Computed values

HSE06 on r2SCAN geometries predicts that an O atom (bonded to 2 Ga and 1 Zn; 3.57 Å from the defect) at an O vacancy holding two H (charge +2; as one H on metal and a hydroxyl; the missing O was bonded to 1 Ga and 3 Zn; nearest metals Zn at 1.8 Å, Zn at 1.9 Å, Zn at 2.7 Å, Ga at 3.1 Å and In at 3.4 Å) in InGaZnO4 in the amorphous state (remark: such values missed their lab check; a learned potential made the glass) has a quadrupole coupling C_Q of ¹⁷O of 3.91 MHz.
DD-r2SCAN predicts that a Rh interstitial in beta-silicon nitride (μ_tot(q = +1) = 2 μB, μ_tot(q = 0) = 1 μB) (remark: such values missed their lab check) has an emission width at 0 K (electron capture at charge +1) of 0.44 eV and an emission width at 0 K (hole capture at charge 0) of 0.53 eV.